DFT results

Calculations on Y4ScAlO9 (P21/c, monoclinic) with DFT-PBEsol yield a ρ_calc of 4.547 g/cm^3, an avg. NN distance r_NN of 2.000 Å, a cell parameter a of 7.270 Å, a unit-cell edge length b of 10.60 Å, a unit-cell edge length c of 11.39 Å and a conventional unit cell angle β of 107.8 °.

With DFT-r2SCAN, we obtain for ScTiNi4AlGa (Imm2, orthorhombic) a ρ_calc of 6.437 g/cm^3, an avg. NN distance r_NN of 2.457 Å, a cell parameter a of 4.017 Å, a unit-cell edge length b of 15.66 Å, a unit-cell edge length c of 6.960 Å and an average bond length from Al to its 6 closest atoms of 2.408 Å.

With DFT-PBEsol, we obtain for AgLiMnAsTe4 (I-4, tetragonal) a ρ_calc of 5.271 g/cm^3, an avg. NN distance r_NN of 2.638 Å, a cell parameter a of 6.325 Å, a unit-cell edge length c of 11.89 Å, an average bond length from Li to its 4 closest atoms of 2.701 Å and an average bond length from Mn to its 4 closest atoms of 2.590 Å.

With DFT-r2SCAN, we obtain for Ti2In2P (R-3m, rhombohedral) a ρ_calc of 5.894 g/cm^3, an avg. NN distance r_NN of 2.572 Å and an average bond length from P to its 6 closest atoms of 2.388 Å.

Calculations on NaMg2AlSe3S (Cm) with DFT-PBEsol yield a ρ_calc of 3.038 g/cm^3, an avg. NN distance r_NN of 2.416 Å, a cell parameter a of 8.854 Å, a unit-cell edge length b of 8.769 Å, a unit-cell edge length c of 6.746 Å and a conventional unit cell angle β of 129.9 °.

With DFT-PBEsol, we obtain for Ca2Al7Ga (C222, orthorhombic) a ρ_calc of 2.727 g/cm^3, an avg. NN distance r_NN of 2.723 Å, a cell parameter a of 6.090 Å, a unit-cell edge length b of 11.12 Å, a unit-cell edge length c of 6.094 Å and an average bond length from Al to its 4 closest atoms of 2.618 Å.

With r2SCAN+rVV10, we obtain for B3P2N (Cmcm, orthorhombic) a ρ_calc of 2.219 g/cm^3, an avg. NN distance r_NN of 1.590 Å, a cell parameter a of 8.932 Å, a unit-cell edge length b of 5.149 Å, a unit-cell edge length c of 7.054 Å and an average bond length from N to its 3 closest atoms of 1.456 Å.

Calculations on BaSr3IrS6 (R-3c, rhombohedral) with DFT-r2SCAN yield a ρ_calc of 4.773 g/cm^3, an avg. NN distance r_NN of 2.654 Å, a cell parameter a of 11.35 Å, a unit-cell edge length c of 14.68 Å, an average bond length from Ba to its 6 closest atoms of 3.050 Å and an average bond length from Sr to its 6 closest atoms of 3.050 Å.

With DFT-r2SCAN, we obtain for Co6Zn2CdSi3 (Cmmm) a ρ_calc of 8.285 g/cm^3, an avg. NN distance r_NN of 2.377 Å, a cell parameter a of 3.812 Å, a unit-cell edge length b of 11.45 Å, a unit-cell edge length c of 6.258 Å and an average bond length from Zn to its 14 closest atoms of 2.711 Å.

Calculations on Mn2Hf3S8 (C2/m, monoclinic) with DFT-HSE06 yield a ρ_calc of 5.325 g/cm^3, an avg. NN distance r_NN of 2.494 Å, a unit-cell edge length b of 7.291 Å, a unit-cell edge length c of 6.399 Å, a conventional unit cell angle β of 96.73 ° and an average bond length from Hf to its 6 closest atoms of 2.535 Å.

With DFT-PBEsol, we obtain for Pb4SeS2 (C2/m, monoclinic) a ρ_calc of 8.502 g/cm^3, an avg. NN distance r_NN of 2.896 Å, a cell parameter a of 27.64 Å, a unit-cell edge length b of 4.000 Å, a unit-cell edge length c of 6.893 Å and a conventional unit cell angle β of 94.80 °.

Calculations on Sr4NiS6 (R-3c) with DFT-HSE06 yield a ρ_calc of 3.823 g/cm^3, an avg. NN distance r_NN of 2.579 Å, a cell parameter a of 11.33 Å, a unit-cell edge length c of 14.09 Å and an average bond length from Sr to its 6 closest atoms of 2.997 Å.